First-principles data

compound, symmetry, system, theory, surface energy σ [J/m2]
half-Heusler titanium cobalt antimonide, F-43m, "(100) slab, no spin", r2SCAN+rVV10, 2.39